Computed values

Calculations on Co₃Nb(PO₄)₄ in Pm with r2SCAN+U yield a gap slope with pressure of -15.3 meV/GPa, a calculated gap slope with log volume of 0.80 eV, a calculated least direct gap slope with log volume of 0.72 eV, a log moment slope with log volume of 0.01 and a hydrostatic bulk modulus of 52.1 GPa.

Calculations on diarsenic trisulfide in C2/m with r2SCAN+rVV10 yield a gap slope with pressure of 16.5 meV/GPa, a calculated gap slope with log volume of -0.30 eV, a calculated least direct gap slope with log volume of 0.55 eV and a hydrostatic bulk modulus of 18.4 GPa. Experimentally, As2S3 (amorphous) has a bulk modulus of 13 GPa (adiabatic). Experimentally, As2S3 (phase not stated) has a pressure slope of the gap of -140 meV/GPa (300 to 400 K).

With r2SCAN+rVV10, we obtain for C₁₂H₁₂BiI₃N₂ in P1̄ a gap slope with pressure of -314 meV/GPa, a calculated gap slope with log volume of 2.63 eV, a calculated least direct gap slope with log volume of 2.63 eV and a hydrostatic bulk modulus of 8.4 GPa.

Calculations on AuNbS₃ in P2₁/m with r2SCAN+rVV10 yield a gap slope with pressure of -47.5 meV/GPa, a calculated gap slope with log volume of 1.88 eV, a calculated least direct gap slope with log volume of 2.15 eV and a hydrostatic bulk modulus of 39.7 GPa.

Calculations on K2MgCl4 in I4/mmm with r2SCAN+rVV10 yield a gap slope with pressure of 163 meV/GPa, a calculated gap slope with log volume of -4.44 eV, a calculated least direct gap slope with log volume of -4.48 eV and a hydrostatic bulk modulus of 27.3 GPa.

Calculations on Ag₃NbS₄ in P4̄3m with r2SCAN+rVV10 yield a gap slope with pressure of -3.1 meV/GPa, a calculated gap slope with log volume of 0.08 eV, a calculated least direct gap slope with log volume of 0.32 eV and a hydrostatic bulk modulus of 26.8 GPa.

With r²SCAN, we obtain for La₂MnScS₆ in P2₁/c a gap slope with pressure of -21.8 meV/GPa, a calculated gap slope with log volume of 1.63 eV, a log moment slope with log volume of 0.37 and a hydrostatic bulk modulus of 74.9 GPa.

Calculations on barium aluminum niobate in Fm3̄m with r²SCAN yield a gap slope with pressure of 11.1 meV/GPa, a calculated gap slope with log volume of -1.95 eV, a calculated least direct gap slope with log volume of -1.92 eV and a hydrostatic bulk modulus of 175 GPa.

With r²SCAN, we obtain for rubidium triborate in P2₁2₁2₁ a gap slope with pressure of 250 meV/GPa, a calculated gap slope with log volume of -6.04 eV, a calculated least direct gap slope with log volume of -5.71 eV and a hydrostatic bulk modulus of 24.2 GPa.

With r²SCAN, we obtain for Dy₂OSeF₂ in P6₃/m (remark: 4f levels left out) a gap slope with pressure of -5.4 meV/GPa, a calculated gap slope with log volume of 0.54 eV, a calculated least direct gap slope with log volume of 0.62 eV and a hydrostatic bulk modulus of 100 GPa.

With r²SCAN, we obtain for CsMoO2F3 in Imma a gap slope with pressure of 16.1 meV/GPa, a calculated gap slope with log volume of -0.36 eV, a calculated least direct gap slope with log volume of -0.41 eV and a hydrostatic bulk modulus of 22.6 GPa.

Calculations on ZrTe₂S₆ in C2/m with r2SCAN+rVV10 yield a gap slope with pressure of -39.8 meV/GPa, a calculated gap slope with log volume of 1.02 eV and a hydrostatic bulk modulus of 25.6 GPa.

Calculations on lead sulphide in I4/mmm with r2SCAN+rVV10 yield a gap slope with pressure of -152 meV/GPa, a calculated gap slope with log volume of 3.82 eV and a hydrostatic bulk modulus of 25.1 GPa. Measurements on PbS (Fm-3m) find a bulk modulus of 52.8 GPa. Measurements on PbS (galena, B1 (rock-salt), Fm-3m) find a pressure slope of the gap of -91 meV/GPa (298 K).

With r2SCAN+rVV10, we obtain for InGa₇Sb₈ in F4̄3m a gap slope with pressure of 113 meV/GPa, a calculated gap slope with log volume of -6.14 eV and a hydrostatic bulk modulus of 54.2 GPa.

With r2SCAN+rVV10, we obtain for PaNBr in R3̄m a gap slope with pressure of -18.5 meV/GPa, a calculated gap slope with log volume of 0.70 eV, a calculated least direct gap slope with log volume of 0.57 eV and a hydrostatic bulk modulus of 38.1 GPa.

With r2SCAN+U, we obtain for Sr₃Ti₂MoO₉ in C2/m a gap slope with pressure of -11.6 meV/GPa, a calculated gap slope with log volume of 2.15 eV, a calculated least direct gap slope with log volume of 1.80 eV, a log moment slope with log volume of 0.43 and a hydrostatic bulk modulus of 185 GPa.

With r2SCAN+rVV10, we obtain for GeF2 in Pnma a gap slope with pressure of 7.0 meV/GPa, a calculated gap slope with log volume of -0.13 eV, a calculated least direct gap slope with log volume of -0.24 eV and a hydrostatic bulk modulus of 19.1 GPa.

With r2SCAN+U, we obtain for Ca2InMoO6 in C2/m a gap slope with pressure of -0.7 meV/GPa, a calculated gap slope with log volume of 0.10 eV, a calculated least direct gap slope with log volume of 0.35 eV, a log moment slope with log volume of 0.36 and a hydrostatic bulk modulus of 157 GPa.

Calculations on NbSbF₁₀ in P1̄ with r2SCAN+rVV10 yield a gap slope with pressure of 34.3 meV/GPa, a calculated gap slope with log volume of -0.51 eV, a calculated least direct gap slope with log volume of -0.51 eV and a hydrostatic bulk modulus of 15.0 GPa.

Calculations on Sr2Cr2OSe2F2 in I4/mmm with r²SCAN yield a gap slope with pressure of -18.4 meV/GPa, a calculated gap slope with log volume of 1.27 eV, a calculated least direct gap slope with log volume of 1.31 eV, a log moment slope with log volume of 0.20 and a hydrostatic bulk modulus of 68.7 GPa.

Calculations on Ag₂CdSiO₄ in I4̄ with r²SCAN yield a gap slope with pressure of 1.9 meV/GPa, a calculated gap slope with log volume of -0.18 eV, a calculated least direct gap slope with log volume of -1.04 eV and a hydrostatic bulk modulus of 99.2 GPa.

Calculations on Ta₃SBr₇ in Cm with r2SCAN+rVV10 yield a gap slope with pressure of -0.1 meV/GPa, a calculated gap slope with log volume of 0.00 eV, a calculated least direct gap slope with log volume of -0.08 eV and a hydrostatic bulk modulus of 28.9 GPa.

With r²SCAN, we obtain for Ge(SeO₃)₂ in Pa3̄ a gap slope with pressure of 116 meV/GPa, a calculated gap slope with log volume of -7.31 eV, a calculated least direct gap slope with log volume of -6.79 eV and a hydrostatic bulk modulus of 62.9 GPa.

Calculations on BaLaCuTeSe₂ in Cmcm with r2SCAN+rVV10 yield a gap slope with pressure of 6.8 meV/GPa, a calculated gap slope with log volume of -0.25 eV, a calculated least direct gap slope with log volume of -0.72 eV and a hydrostatic bulk modulus of 36.8 GPa.